First-principles data

Q: What does r2SCAN+rVV10 give for In2BaTe4 (No. 97)?
A: The volume is 37.4 Å³/atom.

Task: estimate the r2SCAN+U result for Cr16Co4O39 (No. 25).
Answer: density 5.01 g/cm³, energy above competing phases 72 meV/atom and states at Fermi level 0.15 per eV per atom

Task: estimate the DFT (r2SCAN) result for Fe3Li5N4 (No. 65).
Answer: density 3.61 g/cm³, energy above competing phases 105 meV/atom and cohesive energy 3.80 eV/atom

Q: What does DFT (r2SCAN) give for Ru2Gd5O12 (No. 12)?
A: The density is 7.59 g/cm³, the energy above competing phases is -29 meV/atom and the cohesive energy is 6.44 eV/atom.

Q: What does DFT (r2SCAN) give for LaBC5 (No. 20)?
A: The shear modulus is 101 GPa and the Young's modulus is 253 GPa.

Task: estimate the r2SCAN+rVV10 result for EuOBr (P4/nmm) (remark: the magnetic order is undecided).
Answer: largest atomic moment 5.99 μB, magnetisation 1.14 T, size of the spin polarisation at Fermi level 100 % and lead of parallel spins over the best other order 1 meV per magnetic atom

Q: What does DFT (r2SCAN) give for ReCu3Ba4O12 (No. 166)?
A: The volume is 13.3 Å³/atom.

Measurements on Na2GeO3 (phase not stated) find a density of 3.31 g/cm³ (monoclinic).
Q: What does DFT (r2SCAN) give for sodium metagermanate (No. 12)?
A: The density is 4.43 g/cm³, the energy above competing phases is 66 meV/atom and the cohesive energy is 4.31 eV/atom.

Task: estimate the r2SCANh result for Li4CuAlSe4 (P-42m).
Answer: volume 19.5 Å³/atom

In the lab, Fe2O3 (α, corundum, R-3c) shows an ordered moment of 5 μB (for Fe). In the lab, Fe2O3 (γ, maghemite, spinel, Fd-3m) shows a saturation magnetisation of 0.503 T (298 K, approximate, bulk value).
Q: What does HSE06+D3 give for diiron trioxide (No. 15)?
A: The largest atomic moment is 3.95 μB, the magnetisation is 0.00 T and the lead of parallel spins over the best other order is -263 meV per magnetic atom.

Q: What does DFT (r2SCAN) give for ReUPN (No. 129)?
A: The volume is 15.5 Å³/atom.

Q: What does r2SCAN+rVV10 give for Cs4CoO2Te (Immm)?
A: The largest atomic moment is 1.99 μB, the magnetisation is 0.00 T and the lead of parallel spins over the best other order is -157 meV per magnetic atom.

Task: estimate the DFT (r2SCAN) result for silver orthosilicate (No. 119).
Answer: density 5.02 g/cm³, energy above competing phases 98 meV/atom and cohesive energy 4.07 eV/atom

Task: estimate the PBE linear response result for CoFeLu (No. 74) (transition: Curie).
Answer: Curie-Weiss temperature by linear response 1147 K, magnon bandwidth by linear response 736 meV and spin-wave stiffness by linear response 686 meV Å²

Task: estimate the DFT (r2SCAN) result for LiLaMgAg (F-43m).
Answer: formation energy -0.15 eV/atom

Task: estimate the DFT (r2SCAN) result for alpha-GaO(OH) (Pnma).
Answer: electronic permittivity by r2SCAN 3.48